{"formula": "Ir₂TiAl", "sg": "I4/mmm", "xc": "r2SCAN", "transport spin polarization (negative if minority spins dominate) [%]": 65, "smallest unscreened plasma frequency for any polarisation direction [eV]": 1.69, "highest Drude plasma frequency along any direction [eV]": 4.46, "ρ × λ [10⁻¹⁶ Ω m²]": 13.9, "resistivity–mean free path product along the most favorable axis [10⁻¹⁶ Ω m²]": 10.1, "highest ρλ among the transport axes [10⁻¹⁶ Ω m²]": 56.9}
{"formula": "LaRu₂Si₂", "sg": "I4/mmm", "xc": "r2SCAN", "transport spin polarization (negative if minority spins dominate) [%]": 0.00, "smallest unscreened plasma frequency for any polarisation direction [eV]": 3.37, "highest Drude plasma frequency along any direction [eV]": 5.50, "ρ × λ [10⁻¹⁶ Ω m²]": 16.8, "resistivity–mean free path product along the most favorable axis [10⁻¹⁶ Ω m²]": 10.2, "highest ρλ among the transport axes [10⁻¹⁶ Ω m²]": 24.6}